First-principles data

According to r2SCAN, orthorhombic CuSnTiZn [Pmmm, No. 47] has a density of states within about 0.2 eV of the Fermi level of 0.406 states/eV per atom and a mean Fermi velocity of 4.977 10⁵ m/s.
At the r2SCAN level, rhombohedral Al3AsInSb3 [R3m, No. 160] shows a density of 4.549 g/cm³, a mean distance to the nearest neighbour of 2.595 Å, a lattice constant a of 8.683 Å, a lattice constant c of 10.67 Å and a mean distance from the As site to its 4 nearest neighbours of 2.561 Å.
At the PBEsol level, tetragonal AlCaSb [I4/mmm, No. 139] (at the lattice parameters of CaMgSb) shows a density of states within about 0.2 eV of the Fermi level of 0.528 states/eV per atom.
At the PET-MAD-S 1.6 (machine-learned potential) level, orthorhombic Br4KPdRb [Pmmm, No. 47] (under 1.5 GPa) (remark: without LO-TO splitting) shows a highest zone-center phonon of 251 cm⁻¹.